## alpha-PbO2-type TiO₂, -3% biaxial strain in the (010) plane
Buckingham (force field) results
strain energy Es: 21.48 meV/atom
mean in-plane stress (negative in compression): -11.62 GPa

## MoNbVSi6 (space group P2)
DFT (PBE) results
cell volume per atom: 13.7 Å³/atom

## ZnSiS₃, free-standing 2D crystal
rev-vdW-DF2 results
formation energy: -0.48 eV/atom

## bcc Fe, -2.4% uniaxial strain along [001]
PET-OMat-S (machine-learned potential) results
strain energy Es: 3.568 meV/atom
σ (uniaxial, tension positive): -4.267 GPa